Task: estimate the DFT (r2SCAN) result for YSc$_5$N$_6$ (space group P2/m).
Answer: calculated smallest direct gap 0.369 eV

Task: estimate the r2SCAN+D3(BJ) result for YSF (space group Pnma) (-3% (001) biaxial strain, out-of-plane dimension fixed).
Answer: calculated smallest direct gap 3.754 eV

Q: What does HSE12s give for SrBi2ZrO6 (space group R3) (at 4 GPa)?
A: The calculated smallest direct gap is 4.318 eV.

Q: What does hybrid DFT (HSE06) give for YSeO (space group Cmce) (keeping the YSO lattice)?
A: The calculated smallest direct gap is 2.362 eV.

Q: What does hybrid DFT (HSE06) give for Sr2Pb4Te5S (space group C2/m) (on the lattice of Sr2Sn4Te5S)?
A: The calculated smallest direct gap is 1.682 eV.

Task: estimate the TPSSh result for Na2InGaSe4 (space group I-42m).
Answer: calculated smallest direct gap 1.797 eV

Task: estimate the hybrid DFT (HSE06) result for Zn2Cd3SSe4 (space group Imm2).
Answer: calculated smallest direct gap 1.830 eV

Task: estimate the TASK result for Ga$_3$AlSr$_4$O$_{10}$ (space group Fmm2) (keeping the Ca$_4$AlGa$_3$O$_{10}$ lattice).
Answer: calculated smallest direct gap 4.572 eV

Q: What does DSH give for AgBO$_2$ (space group I$\bar{4}$2d)?
A: The calculated smallest direct gap is 4.615 eV.

Q: What does hybrid DFT (HSE06) give for ScRbSe$_2$ (space group P$\bar{3}$m1) (keeping the KScSe$_2$ lattice)?
A: The calculated smallest direct gap is 2.823 eV.

Task: estimate the GW (G0W0@r2SCAN) result for GaAgMgSe$_2$S (space group P1).
Answer: calculated smallest direct gap 1.850 eV

Q: What does hybrid DFT (HSE06) give for In$_2$AgNaS$_4$ (space group I$\bar{4}$) (keeping the NaAgGa$_2$S$_4$ lattice)?
A: The calculated smallest direct gap is 2.467 eV.

Task: estimate the mTASK result for Tl2LiAgThO4 (space group Cm).
Answer: calculated smallest direct gap 3.734 eV

Q: What does DFT (r2SCAN) give for Cs$_2$SbOCl$_5$ (space group I4mm)?
A: The calculated smallest direct gap is 1.806 eV.

Task: estimate the SCAN+rVV10 result for CdCu$_2$GeS$_2$Se$_2$ (space group Fmm2).
Answer: calculated smallest direct gap 0.404 eV

Task: estimate the rev-vdW-DF2 result for pyrite-type PtP$_2$.
Answer: calculated smallest direct gap 1.584 eV